First-principles data

compound  symmetry  system  functional  EA [eV]
tetragonal digallium pentatelluride(1 1 0) slab  I4/m, no. 87  half a plane of Te termination above Te and Te, from the bulk band edges  r2SCAN+rVV10  4.06
monoclinic Sn5O6(1 0 0) slab  P21/c, no. 14  Sn termination above O and O, from the bulk band edges  HSE06 hybrid DFT  3.03